ωB97X-D3(BJ) run on gaseous P(NMe2)3, name: tris(dimethylamino)phosphine finished: length of the shortest bond between central P and ligand N = 1.694 Å, max. central atom-ligand distance d(P-N) = 1.734 Å, smallest N–P–N bond angle = 98 °, maximum N-P-N angle = 110 °